Computed values

MgSn2GeO4 in Pm, two-dimensional structure, 1 layer; LDA (remark: doubtful); IP 4.8 eV
NaCl-type BaTe(110) surface, 7.5 Å film; PBE; IP 3.6 eV [experiment: BaTe (cubic, Fm-3m): ionisation energy 4.8 eV (298 K, photoelectric threshold)]